Calculated properties

compound & symmetry & system & method & remark & relative energy vs. the Cm ordering with 42% heteroatomic pairs [meV atom⁻¹] \\
\hline
W2MoSe3STe2 & P1 & P1 order with 38% unlike pairs & r²SCAN+D3(BJ) & - & -4.123 \\
Ga2AlB2As5 & Cm & - & MS1 & doubtful: it includes the strain energy of another functional's geometry & -4.360 \\
monoclinic Be$_{2}$ZnCd$_{2}$SSe$_{4}$ & Cm, no. 8 & P1 order with 50% unlike pairs & PET-MAD-S 1.6 (machine-learned potential) & - & 5.009 \\
monoclinic ordered Si$_{0.75}$Ge$_{0.25}$C & Cm, no. 8 & Cm order with 33% unlike pairs & HSE12 & doubtful: it includes the strain energy of another functional's geometry & -0.909 \\
triclinic HgIn$_{2}$PbI$_{3}$Cl & P1, no. 1 & Cm order with 37% unlike pairs & WC & doubtful: it includes the strain energy of another functional's geometry & 11.84 \\
monoclinic ordered PbS$_{0.625}$Se$_{0.375}$ & C2/m, no. 12 & C2/m order with 38% unlike pairs & PET-OMat-S (machine-learned potential) & - & -0.832 \\